{"formula": "Mo(CO)6 on the chlorinated monoclinic HfO2 (-111) surface (Cl: 2.3 terminal, 6.9 bridging per nm²)", "case": "coverage 0.76 per nm², intact", "xc": "r²SCAN+rVV10", "Q_Bader(adsorbate), net [e]": -0.02, "ΔE_vac on adsorption [eV]": -0.06}
{"formula": "amorphous In-Ga-Zn-O (In:Ga:Zn = 3:2:1)", "case": "O atom (bonded to 1 In, 2 Ga and 1 Zn; 3.26 Å from the defect) at an O vacancy (charge +2; the missing O was bonded to 2 In, 1 Ga and 1 Zn; nearest metals In at 2.4 Å, In at 2.5 Å, Ga at 2.6 Å, Zn at 2.9 Å and Zn at 3.0 Å)", "xc": "r2SCAN", "remark": "such values missed their lab check; a learned potential made the glass", "nuclear quadrupole coupling constant C_Q of ¹⁷O [MHz]": 2.13, "quadrupolar asymmetry parameter η_Q": 0.66}